First-principles data

According to r²SCAN, Au3CuGa2 intermetallic [Pmmn] has a lattice constant a of 3.415 Å, a lattice constant b of 10.75 Å, a lattice constant c of 5.344 Å, a density of 13.44 g/cm³, a mean distance to the nearest neighbour of 2.593 Å and a shortest distance between two atoms of 2.563 Å.
At the HSE06 level, Sn_Al (site 2 of 4) in Mo3Al8 intermetallic [C2/m] (1 of 24 replaced) shows a substitution energy of 1.6 eV.